Calculations on Ag2CuP4O12 (C2/c) with r2SCAN yield an energy above hull of 0.0 meV/atom, a cohesive energy of 4.85 eV/atom and a density of 4.06 g/cm³. Calculations on Sr₂MgSe₃ (Pnma) with r²SCAN+rVV10 shifted to the HSE06 gap yield a refractive index at long wavelengths of 2.23, an electronic permittivity of 4.97, a refractive index at 589 nm of 2.33, a birefringence at long wavelengths of 0.019, a birefringence at 589 nm of 0.026 and a Abbe number of 16. With r2SCAN, we obtain for Y₃MgAl₈ (R3m) a plasma frequency of 3.23 eV, a rms Fermi velocity of 3.54 ×10⁵ m/s, a resistivity times mean free path of 18.2 ×10⁻¹⁶ Ω m², a lowest plasma frequency of 2.81 eV, a highest plasma frequency of 3.42 eV and a resistivity times mean free path along best axis of 16.4 ×10⁻¹⁶ Ω m². Calculations on Ca₈RhIn₂ (C2/m) with r2SCAN yield a bulk modulus of 29 GPa. Calculations on Sr₂Pd₄CuAs₃ (P4̄m2) with r2SCAN yield an electrons per atom (filled shells, Pd 4d) of 9.4, a band centre from the Fermi level (filled shells, Pd 4d) of -3.32 eV, an electrons per atom (filled shells, Cu 3d) of 9.8, a band centre from the Fermi level (filled shells, Cu 3d) of -2.40 eV, an electrons per atom (filled shells, As 4s) of 1.7 and a band centre from the Fermi level (filled shells, As 4s) of -11.50 eV. Calculations on Mg₆PtAg₃ (P2₁/m) with r2SCAN yield a resistivity times mean free path along worst axis of 15.6 ×10⁻¹⁶ Ω m². Calculations on LiFe(CO₃)(SO₄) (P2₁) with r²SCAN+U yield an energy above hull of 64 meV/atom and a density of 2.29 g/cm³. With r2SCAN, we obtain for Ca2InSi2 (P4/mbm) a permittivity at 633 nm (ε1) of 3.4 and a permittivity at 633 nm (ε2) of 14. Calculations on AmGe₂VO₇ (C2) with r²SCAN+U yield a magnetic moment of 0.7 μB per atom. Calculations on Na₃LiBe₂H₈ (P3̄m1) with HSE06 yield a computed least direct gap of 6.22 eV and a computed band gap with spin-orbit coupling of 5.82 eV. With r2SCAN, we obtain for Fe₂Ni₉Ga (P4/mmm) an interband ε2 (3 eV) of 13 and an interband ε2 (5 eV) of 5.2. With r2SCAN, we obtain for the 151Eu Mössbauer resonance in EuPd₂As₂ (I4/mmm) an isomer shift against EuF3 (Eu) of -10.3 mm/s, a quadrupole coupling (Eu) of -2.82 mm/s, a field gradient Vzz (Eu) of -2.25 ×10²¹ V/m² and a field gradient's asymmetry (Eu) of 0.10. Calculations on TaNb₆Zn (Amm2) with r2SCAN yield a computed band gap of 0.0 eV. With r²SCAN+U+rVV10, we obtain for Tl₄VCl₆ (P4/mnc) an electrons per atom (filled shells, Tl 6s) of 1.9, a band centre from the valence band top (filled shells, Tl 6s) of -4.34 eV, an electrons per atom (filled shells, Tl 6p) of 0.8, an electrons per atom (filled shells, V 3d) of 3.6, a band centre from the valence band top (filled shells, V 3d) of -0.79 eV and an electrons per atom (filled shells, Cl 3p) of 5.5. Calculations on Mg2FeRuGe2 (Ibam) with HSE06 yield a computed band gap of 0.0 eV. With r²SCAN+U, we obtain for FeSnF6 (P-1) an electron effective mass of 0.62 electron masses. With r²SCAN+U, we obtain for Rb₄AgPu₃O₁₂ (I4/m) an electrons per atom (filled shells, Rb 4p) of 5.9, a band centre from the valence band top (filled shells, Rb 4p) of -9.17 eV, an electrons per atom (filled shells, Ag 4d) of 9.8, a band centre from the valence band top (filled shells, Ag 4d) of -1.81 eV, an electrons per atom (filled shells, Pu 6d) of 1.7 and a band centre from the valence band top (filled shells, Pu 6d) of -3.48 eV. Calculations on CoPt₉Zn₂ (P4/mmm) with r2SCAN yield a formation energy of -0.3 eV per atom. Calculations on LiTlSnTe₂ (C2/m) with r²SCAN+rVV10 shifted to the HSE06 gap yield a refractive index at 589 nm (at 3° from c) of 3.69, a refractive index at 589 nm (along b) of 4.37 and a refractive index at 589 nm (nearly perpendicular to the bc plane) of 4.67. With r²SCAN+U+rVV10, we obtain for Mg₂CoI₆ (P3̄1m) an energy above hull of 5 meV/atom, a density of 4.81 g/cm³ and a formation energy with spin-orbit coupling of -0.884 eV/atom. In the lab, FeNi2 (awaruite, Pm-3m) shows a density of 8.1 g/cm³ (natural mineral, specific gravity, minor Co, S and SiO2). Calculations on FeNi₂ (Immm) with r2SCAN yield a shear modulus of 85.5 GPa, a Young's modulus of 225 GPa, a Poisson ratio of 0.32, a density of 8.76 g/cm³, a hydrostatic bulk modulus of 202 GPa and a universal anisotropy index of 1.7. Calculations on CuMgPtO₄ (Imma) with r²SCAN+U yield an electrons per atom (filled shells, Cu 3d) of 9.2, a band centre from the valence band top (filled shells, Cu 3d) of -3.53 eV, an electrons per atom (filled shells, Pt 5d) of 7.6, a band centre from the valence band top (filled shells, Pt 5d) of -3.83 eV, an electrons per atom (filled shells, O 2p) of 5.1 and a band centre from the valence band top (filled shells, O 2p) of -3.82 eV. With r2SCAN, we obtain for Y₃OsO₇ (C222₁) a nearest neighbours (Os–O) of 1.95 Å and a nearest neighbours (Y–O) of 2.20 Å. With r2SCAN, we obtain for VCoRuRh (Pmmm) an absorption of a small sphere in water (400 to 700 nm) of 6.6 μm²/μm³ and an absorption of a small sphere in water (700 to 1350 nm) of 2.2 μm²/μm³.